Computed values

ordered PbSnSe1.5Te1.5 [Cm, no. 8] was studied in rVV10, where its mean bond length between the Sn site and its 5 nearest neighbours equals 2.946 Å.